single N-for-O substitution in an amorphous InGaZnO4 model obtained by cooling at 270 K ps⁻¹, threefold O site in the pristine host, with Zn at 1.93 Å and In at 2.06 and 2.13 Å by DD-PBE0 (remark: a learned potential made the glass; not checked against measurements, and a related check on crystals missed; one site in one model) => reaction energy of filling the O vacancy (negative if favourable) (from ½N2, charge 0 when empty and -1 when filled, Fermi level at the conduction band minimum) 1.09 eV, reaction energy of filling the O vacancy (negative if favourable) (from ½N2, charge +2 when empty and -1 when filled, Fermi level at the conduction band minimum) 0.49 eV